First-principles data

r²SCAN+rVV10 run on hexagonal MoP₂S₂ (P6₃/mmc, No. 194) finished: total magnetic moment per atom = 0.00 μ_B/atom